{"formula": "wurtzite Ga₀.₆₇Sc₀.₃₃N(0001) film sandwiched between two Ir(111) electrodes under short-circuit boundary conditions", "case": "8 cation layers, minority cation in zigzag chains, fcc Ir lattice-matched to the film, sharp interfaces, monodomain, interface at the head of P", "xc": "r2SCAN+rVV10", "remark": "not checked against measurements", "surface density of contacts between the film's Ga and the electrode's Ir [per nm²]": 15.3, "minimum Ga(film)–Ir(electrode) interatomic distance d_min [angstrom]": 2.53, "mean contact distance between the film's gallium and the electrode's iridium atoms [angstrom]": 2.82, "surface density of contacts between the film's Sc and the electrode's Ir [per nm²]": 14.1, "minimum Sc(film)–Ir(electrode) interatomic distance d_min [angstrom]": 2.71, "mean contact distance between the film's scandium and the electrode's iridium atoms [angstrom]": 3.18}